DFT results

- Ba2YOsO6 (space group Fm-3m): r²SCAN+rVV10 density 7.43 g/cm³, energy above competing phases -104 meV/atom, cohesive energy 6.29 eV/atom
- CsTiF4 (space group Cmmm): DFT (r2SCAN) density 3.70 g/cm³, cohesive energy 4.93 eV/atom
- FeCrVO7 (space group Cc): DFT-PBE density 1.60 g/cm³, energy above competing phases 47 meV/atom, cohesive energy 5.40 eV/atom
- GdGaAl (space group Pnma): DFT (r2SCAN) density 6.76 g/cm³, energy above competing phases 17 meV/atom, cohesive energy 4.12 eV/atom, states at Fermi level 0.37 per eV per atom
- ScRhP (space group P-62m): DFT (r2SCAN) density 6.57 g/cm³, energy above competing phases 8 meV/atom, states at Fermi level 0.64 per eV per atom
- Ta2ReCoP2 (space group Pmc21): DFT (r2SCAN) density 13.70 g/cm³, energy above competing phases 89 meV/atom, cohesive energy 6.48 eV/atom, states at Fermi level 0.28 per eV per atom
- Rb2W3Mo3Te6 (space group P-6): DFT (r2SCAN) density 7.32 g/cm³, energy above competing phases -2 meV/atom, cohesive energy 4.50 eV/atom
- Fe2Cr3S6 (space group P31m): DFT-PBE density 4.11 g/cm³, energy above competing phases 138 meV/atom, cohesive energy 4.19 eV/atom, states at Fermi level 0.53 per eV per atom
- MgMn(BO3)2 (space group R-3): r²SCAN+U density 3.75 g/cm³
- Cs5Au3Sn2 (space group P-4): DFT (r2SCAN) density 5.11 g/cm³, cohesive energy 2.34 eV/atom
- Y5Co3C8Cl2 (space group P1): DFT-PBE density 4.69 g/cm³, energy above competing phases 47 meV/atom, cohesive energy 6.28 eV/atom, states at Fermi level 0.39 per eV per atom
- Ca2SiSe4 (space group Fd-3m): r²SCAN+rVV10 density 3.91 g/cm³, energy above competing phases 181 meV/atom, cohesive energy 4.23 eV/atom